First-principles data

According to PBEsol+DMFT, CoNiCu3 (space group Imm2, orthorhombic) (shear strain of +1.8% between the [001] and [010] directions) has a long-time d-shell moment in the paramagnet (maximum over sites) of 1.237 μB, a largest instantaneous d-electron local moment of 1.687 μB and a quasiparticle mass enhancement factor m*/m_b of 3.467.
At the PBEsol+DMFT level, CrPt3 (space group P63/mmc, hexagonal) (keeping the CrCo3 lattice) shows a long-time d-shell moment in the paramagnet (maximum over sites) of 0.483 μB, a largest instantaneous d-electron local moment of 1.966 μB and a quasiparticle mass enhancement factor m*/m_b of 1.216.
At the PBEsol+DMFT level, MgTi2TaO6 (space group R3, rhombohedral) (biaxial ε_∥ = -1.6%, (0001) plane) shows a long-time d-shell moment in the paramagnet (maximum over sites) of 0.544 μB, a largest instantaneous d-electron local moment of 1.446 μB and a quasiparticle mass enhancement factor m*/m_b of 1.467.
At the PBEsol+DMFT level, Co5In2Ni (space group R3m, rhombohedral) (biaxial ε_∥ = -1%, (10-10) plane) shows a long-time d-shell moment in the paramagnet (maximum over sites) of 1.192 μB, a largest instantaneous d-electron local moment of 1.738 μB and a quasiparticle mass enhancement factor m*/m_b of 2.698.